Calculated properties

At the DFT (LDA) level, Cl substituting for C in Ti3AlC2 (P63/mmc) (1 in 16) (remark: doubtful: it includes the strain energy of another functional's geometry) shows a substitution energy of 0.87 eV.

At the DFT-PBEsol level, substitutional nitrogen on the oxygen site (N$_{O}$) (4-fold site) in La$_{4}$Zr$_{3}$O$_{12}$ (R$\bar{3}$) (1 in every 24 substituted) shows a substitution energy of 5.54 eV.

According to r2SCAN+rVV10, Na substituting for Ti in B2 TiRu (Pm-3m) (1 in 16) (remark: doubtful: it includes the strain energy of another functional's geometry) has a substitution energy of 3.86 eV.

According to PET-OMat-S (machine-learned potential), substitutional mercury on the zinc site (Hg$_{Zn}$) (site 2 of 2) in Ba$_{2}$Zn$_{2}$PAsO (Cm) (1 in every 8 substituted) has a substitution energy of 1.11 eV.

According to mBEEF, Ga substituting for Mg (site 2 of 2) in Mg2SnSiAs4 (I-4) (1 in 10) (remark: doubtful: it includes the strain energy of another functional's geometry) has a substitution energy of 1.86 eV.

According to DFT (LDA), substitutional cadmium on the scandium site (Cd$_{Sc}$) (site 2 of 3) in B-type Sc$_{2}$O$_{3}$ (1 in every 18 substituted) (remark: doubtful: it includes the strain energy of another functional's geometry) has a substitution energy of 8.42 eV.

According to SevenNet-l3i5 (machine-learned potential), substitutional platinum on the palladium site (Pt$_{Pd}$) (12-fold site) in Pd$_{5}$AgSi (P4/mmm) (1 in every 20 substituted) has a substitution energy of 0.27 eV.

According to optPBE-vdW, substitutional oxygen on the fluorine site (O$_{F}$) in PdNF (P$\bar{1}$) (1 in every 12 substituted) (remark: doubtful: it includes the strain energy of another functional's geometry) has a substitution energy of 1.66 eV.

According to DFT-r2SCAN, substitutional lead on the silicon site (Pb$_{Si}$) in gamma-Nb$_{5}$Si$_{3}$ (1 in every 12 substituted) has a substitution energy of 2.80 eV.

At the DFT (LDA) level, substitutional sulfur on the selenium site (S$_{Se}$) (site 2 of 4) in NbMo$_{3}$Se$_{8}$ (P$\bar{6}$m2) (1 in every 24 substituted) (remark: doubtful: it includes the strain energy of another functional's geometry) shows a substitution energy of -0.50 eV.

According to r2SCAN+D4, substitutional nitrogen on the sulfur site (N$_{S}$) (site 1 of 5) in HgZn$_{6}$S$_{5}$Se$_{2}$ (Cm) (1 in every 15 substituted) (remark: doubtful: it includes the strain energy of another functional's geometry) has a substitution energy of 3.24 eV.

At the DFT-PBEsol level, Se substituting for Cl (site 2 of 3) in Na4AgCl5 (C2/m) (1 in 15) shows a substitution energy of 3.50 eV.